Calculated properties

Q: What does r²SCAN molecular dynamics give for the recoil ejection of SiH3 from the surface of Si(111), with one H on each top Si atom, then modified (added H: 6.9 per nm²) (kick along the outward normal to the group SiH3 as a whole, which has 1 Si-Si bond to the surface and whose Si lies 0.68 Å below the highest atom, 1.15 nm² cell at 0 K, one trajectory after a recoil of 3.853 eV)?
A: The change in SiH3 height from 0 to 12.41 fs is 0.58 Å, the change in SiH3 height from 0 to 24.79 fs is 1.07 Å, the change in SiH3 height from 0 to 40.15 fs is 1.55 Å, the change in SiH3 height from 0 to 59.95 fs is 2.01 Å and the change in SiH3 height from 0 to 88.55 fs is 2.50 Å.